At the DFT-PBEsol level, tetragonal K1 La1 O6 Zr2 (space group I-42m, no. 121) (-3.6% biaxial strain in the (001) plane) shows an effective mass of electrons of 1.03 m₀.
According to DFT-PBE, monoclinic Cd4 Mg1 Te6 Zn1 (space group Cm, no. 8) (+0.5% biaxial strain in the (001) plane) has an effective mass of electrons of 0.08 m₀.